Calculations on CsAlSi (P4/nmm) with r²SCAN+rVV10 yield a V_zz(Cs) of 1.65 ×10²¹ V/m², an EFG asymmetry parameter η at the Cs site of 0.05, a size of the Cs NMR quadrupolar coupling C_Q of 0.137 MHz, a highest nuclear quadrupole resonance frequency of cesium of 0.029 MHz, a V_zz(Al) of -0.37 ×10²¹ V/m² and an EFG asymmetry parameter η at the Al site of 0.00.
Calculations on Li9Mg3(PO4)4F3 (P6_3, No. 173) with r²SCAN yield a V_zz(Mg) of -0.68 ×10²¹ V/m², an EFG asymmetry parameter η at the Mg site of 0.37, a size of the Mg NMR quadrupolar coupling C_Q of 3.28 MHz, a highest nuclear quadrupole resonance frequency of magnesium of 0.959 MHz, a V_zz(F) of 3.26 ×10²¹ V/m² and an EFG asymmetry parameter η at the F site of 0.53.